Calculated properties

[r2SCAN+D4] In2Al2NP3 (P3m1), (11-20) surface plane, thickness t = 3.8 Å: electron affinity = 3.4 eV
[GGA-PBEsol] Bi2Ge3O9 (P63/m), In_{Ge}, 1 in every 6 substituted: substitution energy = 2.7 eV
[rVV10] PtTe (R-3m), Sn_{Te}, 1 in every 14 substituted (remark: doubtful): substitution energy = 0.1 eV
[r2SCAN+rVV10] BaBi2O4 (R-3m), sheet, 3 layers: electron affinity = 2.1 eV
[r²SCAN] Ba8Au2P (C2/m), (1 1 0) surface plane, thickness t = 15.9 Å: surface energy per unit area = 0.4 J m-2
[OFR2] Ge2Si2C (Imm2), (1 0 0) surface plane, thickness t = 7.1 Å (remark: doubtful: the cells may differ in a second way, such as a distortion that only some of them made, so their differences needn't come from the stated change): DOS near EF (about ±0.2 eV) = 0.241 states/eV per atom
[r²SCAN] Ba2RhPdGa (P4/nmm), (1 0 1) surface plane, thickness t = 8.5 Å: surface energy per unit area = 0.7 J m-2
[TM] Cs2PoI6 (Fm-3m), (1 1 1) surface plane, thickness t = 6.8 Å: electron affinity = 3.8 eV
[TASK] Ra2ZrO4 (I4/mmm) (remark: doubtful): me* = 0.60 mₑ
[GGA-PBEsol] Ba6RhPd2Au (R3), N_{i}^0, supercell of 30 atoms: DOS near EF (about ±0.4 eV) = 0.573 states/eV per atom
[r2SCAN+D3(BJ)] SbSe2 (R-3m), ultrathin sheet, number of layers: 1: DOS near EF (about ±0.2 eV) = 0.646 states/eV per atom
[r²SCAN] VCu2 (P6/mmm): a-axis lattice constant = 4.152 Å, c-axis length = 2.400 Å, ρ = 8.251 g/cc, average nearest-neighbour interatomic distance = 2.398 Å, minimum atomic pair distance r_min = 2.397 Å